Fe$_{17}$Y$_2$ (R-3m, no. 166); PBEsol+DMFT; calculated bandgap 0.00 eV